{"formula": "orthorhombic disilicon dinitride oxide", "sg": "Cmc21", "case": "sinoite structure, axes c < b < a, in tension along [010], other stresses relaxed", "xc": "r2SCAN", "true tensile stress at 15% strain [GPa]": 34.9, "true tensile stress at 17.5% strain [GPa]": 39.6, "true tensile stress at 20% strain [GPa]": 43.7, "true tensile stress at 22.5% strain [GPa]": 47.2, "true tensile stress at 25% strain [GPa]": 50.0, "true tensile stress at 27.5% strain [GPa]": 52.2}
{"formula": "cubic iron monoaluminide", "sg": "Pm-3m", "case": "in tension along [100], other stresses relaxed", "xc": "PBEsol", "remark": "past the first instability in r2SCAN", "true tensile stress at 7.5% strain [GPa]": 11.6, "true tensile stress at 10% strain [GPa]": 14.4, "true tensile stress at 12.5% strain [GPa]": 16.7, "true tensile stress at 13.8% strain [GPa]": 17.6, "true tensile stress at 15% strain [GPa]": 17.8, "true tensile stress at 16.2% strain [GPa]": 17.3}
{"formula": "orthorhombic hafnium disilicide", "sg": "Cmcm", "case": "C49 structure, axes c < a < b, in tension along [010], other stresses relaxed", "xc": "RPBE", "true tensile stress at 15% strain [GPa]": 15.1, "true tensile stress at 17.5% strain [GPa]": 16.2, "true tensile stress at 20% strain [GPa]": 16.8, "true tensile stress at 22.5% strain [GPa]": 16.7, "true tensile stress at 25% strain [GPa]": 16.2}
{"formula": "indium phosphide", "sg": "F-43m", "case": "ordered alloy with Cd substituting for 1 of 8 In atoms, neutral In7CdP8 cell of symmetry F-43m, in tension along [111], other stresses relaxed", "xc": "RPBE", "true tensile stress at 1% strain [GPa]": 0.78, "true tensile stress at 2.5% strain [GPa]": 1.94, "true tensile stress at 5% strain [GPa]": 3.88, "true tensile stress at 7.5% strain [GPa]": 5.73, "true tensile stress at 10% strain [GPa]": 7.38, "true tensile stress at 12.5% strain [GPa]": 8.64}